## trigonal W₂MoS₄Se₂ (P-3m1)
MS1 results
remark: doubtful: it includes the strain energy of another functional's geometry
formation energy from the elements: -0.38 eV/atom

## orthorhombic Al₂ScY₅O₂ (Amm2)
HSE results
formation energy from the elements: -1.42 eV/atom

## rhombohedral FeTlH₆ (R-3)
RPA@PBEsol results
remark: not the ground state; doubtful: it includes the strain energy of another functional's geometry
formation energy from the elements: 0.58 eV/atom

## monoclinic BiBa₂Sb₃S₈ (Cm)
rev-vdW-DF2 results
formation energy from the elements: -0.93 eV/atom

## monoclinic NiCa₂N₂ (C2/m)
HSE results
formation energy from the elements: -0.55 eV/atom

## orthorhombic SnZnMg₂Se₄ (Pmm2)
MACE-MPA-0 (machine-learned potential) results
formation energy from the elements: -0.78 eV/atom

## tetragonal Pd₄MnTi₃ (P4/mmm)
r²SCAN results
formation energy from the elements: -0.51 eV/atom

## rhombohedral Al₅P₂As₂Sb (R3m)
rSCAN results
remark: doubtful: it includes the strain energy of another functional's geometry
formation energy from the elements: -0.57 eV/atom

## orthorhombic In₂Ni₅ (Cccm)
r2SCAN-L results
remark: doubtful: it includes the strain energy of another functional's geometry
formation energy from the elements: -0.09 eV/atom

## monoclinic C₆H₁₂N₂S₄Sn (C2/c)
optB88-vdW results
remark: doubtful: it includes the strain energy of another functional's geometry
formation energy from the elements: -0.16 eV/atom

## orthorhombic GaLiSe₂ (Ibam)
DFT-LDA results
remark: doubtful: it includes the strain energy of another functional's geometry
formation energy from the elements: -0.81 eV/atom

## Ta4TiC5 (R-3m)
r2SCAN+rVV10 results
remark: doubtful: it includes the strain energy of another functional's geometry
formation energy from the elements: -0.84 eV/atom

## rhombohedral VCr₃MgSe₈ (R3m)
PET-OMat-S (machine-learned potential) results
formation energy from the elements: -0.65 eV/atom

## cubic Al₆Sr₄O₁₂S (I-43m)
SevenNet-l3i5 (machine-learned potential) results
formation energy from the elements: -3.00 eV/atom

## trigonal ZrSn₂S₄Te₂ (P-3m1)
r2SCAN+rVV10 results
formation energy from the elements: -0.78 eV/atom

## rhombohedral Pd₃IrY₂ (R-3m)
PET-OMat-S (machine-learned potential) results
formation energy from the elements: -0.77 eV/atom

## hexagonal GaCdSc (P-6m2)
MACE-MPA-0 (machine-learned potential) results
formation energy from the elements: -0.38 eV/atom

## monoclinic Cu₂Sn₂PBi₃ (C2)
SOGGA results
remark: doubtful: it includes the strain energy of another functional's geometry
formation energy from the elements: 0.17 eV/atom

## trigonal VW₅N₆ (P3m1)
r²SCAN results
formation energy from the elements: -0.28 eV/atom

## tetragonal SnCuNi₂ (P4/mmm)
DFT-LDA results
formation energy from the elements: -0.16 eV/atom

## Sn2Cd6S7Se (P3m1)
SevenNet-0 (machine-learned potential) results
formation energy from the elements: -0.54 eV/atom

## orthorhombic Au₅Ta (Cmmm)
GGA-PBEsol results
formation energy from the elements: 0.04 eV/atom

## monoclinic Sn₅Se₅S (Cm)
WC results
remark: doubtful: it includes the strain energy of another functional's geometry
formation energy from the elements: -0.42 eV/atom

## tetragonal IrCrHf₂ (P4/mmm)
r2SCAN+rVV10 results
remark: doubtful: it includes the strain energy of another functional's geometry
formation energy from the elements: -0.52 eV/atom